Simulation summary

gas-phase reaction Hf(CH3O)3Cp + SiH(NH2)3 → HfH(CH3O)2Cp + Si(NH2)3(OCH3), second reactant: a molecular model of a hydride on nitride; surface modeled: silicon nitride
functional: transition-state theory with Eckart tunneling on PW6B95-D3(BJ)//ωB97X-D3(BJ)
remark: not checked against measurements; another of the model's groups binds in the highest saddle, which may lie too low; overstated, as the saddle lies below the reactants
log10 of the rate constant in cm³ molecule⁻¹ s⁻¹ (200 °C, high-pressure limit): -16.6

clean (100) facet of TiN, ordered monolayer of the alkyne C8H6 (R-C≡CH → RCC* + ½ H2, R = phenyl)
functional: optB88-vdW on rev-vdW-DF2 geometries
remark: not checked against measurements; a small difference, which magnifies errors
reaction energy per added molecule (on going from 3.20 to 3.74 per nm², negative if favourable): -0.9 eV
reaction energy per added molecule (on going from 3.74 to 4.48 per nm², negative if favourable): -0.9 eV

HCOO adsorbed on N(CH3)2-precovered Mo(321) with 3.6 N(CH3)2 per nm², simulation cell of 1.11 nm² in the surface plane
functional: r2SCAN+rVV10//rev-vdW-DF2
remark: the same calculation in rev-vdW-DF2 missed its lab check on clean surfaces
formation energy (against H2O(g), CH4(g) and H2(g)): -0.15 eV
change in adsorption energy from the clean surface (positive if weaker): 0.24 eV

the gas-phase protolysis Sn(CH3)F3 + HF → SnF4 + CH4
functional: transition-state theory with Eckart tunneling on PW6B95-D3(BJ)//ωB97X-D3(BJ)
remark: the same calculation in ωB97M-V missed its lab check on rates
log10 of the rate constant in cm³ molecule⁻¹ s⁻¹ (100 °C, high-pressure limit): -30.5
log10 of the rate constant in cm³ molecule⁻¹ s⁻¹ (200 °C, high-pressure limit): -26.9
log10 of the rate constant in cm³ molecule⁻¹ s⁻¹ (300 °C, high-pressure limit): -24.6
log10 of the rate constant in cm³ molecule⁻¹ s⁻¹ (400 °C, high-pressure limit): -22.8

monoclinic ZrO2 (P21/c), nearest-neighbor Al_Zr–La_Zr pair, net charge -2 e
functional: r2SCAN meta-GGA
remark: such values missed their lab check, which had only other elements
initial-state Zr 3d binding-energy shift from the perfect crystal (one atom 2.9 Å from the defect's centre): -0.68 eV
initial-state Zr 3d binding-energy shift from the perfect crystal (one atom 3.0 Å from the defect's centre): -0.39 eV

diamond(100)-(2×1), with one H on each dimer atom, after replacing 11.9 H per nm² by Cl, lateral cell area of 1.01 nm²
functional: HSE06//r2SCAN+rVV10
remark: r2SCAN+rVV10 missed its lab check on level shifts
highest occupied level of the slab's upper half (relative to vacuum): -6.44 eV
lowest unoccupied level of the slab's upper half (relative to vacuum): -1.44 eV

Ti-O bond breaking by aqueous HF/H3O⁺ etchant in the Ti(OH)3-OSi(OH)3 cluster model of Ti silicate, explicit solvation by 3 extra waters, 1 molar etchant in preassociated form, bond from metal to entering group formed first
functional: ωB97M-V/C-PCM//B3LYP-D4
remark: this method missed its lab check; includes the metal's uptake of water; the metal may hold too few waters; forms with a further bridge, which can be much lower, were left out
Gibbs energy of the reactant complex relative to the separated reactants (25 °C): -27.7 kJ/mol
Gibbs energy of the first intermediate relative to the separated reactants (with the bond whole and a new group other than water on the metal, 25 °C): -78.9 kJ/mol
Gibbs energy of the second intermediate relative to the separated reactants (with the bond whole and a new group other than water on the metal, 25 °C): -50.9 kJ/mol
Gibbs energy of the third transition state relative to the separated reactants (Ti-O breaks, 25 °C): -30.6 kJ/mol
Gibbs energy of the product complex relative to the separated reactants (25 °C): -46.8 kJ/mol

amorphous In-Zn-O with In:Zn = 1:2, O atom (bonded to 4 Zn; 3.26 Å from the defect) at an O vacancy (charge +2; the missing O was bonded to 1 In and 3 Zn; nearest metals Zn at 2.3 Å, In at 2.4 Å, Zn at 2.8 Å, Zn at 2.9 Å and Zn at 3.0 Å)
functional: r2SCAN meta-GGA
remark: such values missed their lab check; a learned potential made the glass
quadrupole coupling C_Q of ¹⁷O: 2.94 MHz
field-gradient asymmetry η: 0.70

amorphous Si3N4 with 4.3 NH2 and 4.3 NH per nm², etch step (*N)3Si(NH2) + HF(g) + HF(g) → (*N)3SiF + HF(g) + NH3(g) (HF replacing NH2, with a second HF as the proton's relay), at one SiN₄ unit with initial-state Si–N distances of 1.73, 1.73, 1.79 and 1.79 Å, lateral cell area 1.16 nm²
functional: RPBE//r2SCAN+rVV10
remark: r2SCAN+rVV10 missed its lab check on barriers; a higher saddle may lie on the way; its edge-sharing tetrahedra may be unusually reactive; one patch of a glass that a learned potential made; one site of one small amorphous model; the saddle covers only a later part of the step; the surface is metastable, as it has a lower form
activation barrier (from the adsorbed state): 0.85 eV
transition-state energy (relative to the separated reactants): -0.30 eV
overall barrier (largest rise from any state to a later one, desorption included): 0.85 eV

amorphous SiO2 surface carrying 4.1 × 10¹⁴ OH/cm², band of the N-C stretch of CH3 bonded to N (mixed with the N-C stretch of CH2 bonded to C and N; the higher in wavenumber of 2 such; one mode per cell) at the reacting site before the step O-H* + O-Hf(NEtMe)3* → (O)2Hf(NEtMe)2* + HNEtMe (earlier: Hf(NEtMe)4 binds at O-H and loses NEtMe as HNEtMe), lateral cell size 1.5 nm²
functional: GGA-PBEsol
remark: not checked against measurements; one small patch, and a learned potential made the glass
infrared intensity (per cell, field normal to the surface): 1.6 km/mol

amorphous In-Ga-O with In:Ga = 3:1, O atom (bonded to 3 In; 2.87 Å from the defect) at interstitial H (charge +1; as a hydroxyl; nearest metals In at 2.6 Å, In at 2.6 Å, In at 2.6 Å, In at 2.8 Å and In at 3.2 Å)
functional: r2SCAN meta-GGA
remark: such values missed their lab check; a learned potential made the glass; includes a lasting rearrangement of the glass
quadrupole coupling C_Q of ¹⁷O: 4.72 MHz
field-gradient asymmetry η: 0.41

amorphous mixed oxide of indium, gallium and zinc in the atomic proportions 1:4:1, O atom (bonded to 1 In and 2 Ga; 3.85 Å from the defect) at an O vacancy holding one H (charge -1; as H on metal; the missing O was bonded to 1 In and 2 Ga; nearest metals In at 1.8 Å, Ga at 1.8 Å, Ga at 2.4 Å, Ga at 3.2 Å and Ga at 3.3 Å)
functional: r2SCAN meta-GGA
remark: such values missed their lab check; a learned potential made the glass; metals trap two of the electrons, and in HSE06 such forms are almost never as stable as charge +1
quadrupole coupling C_Q of ¹⁷O: 5.18 MHz
field-gradient asymmetry η: 0.60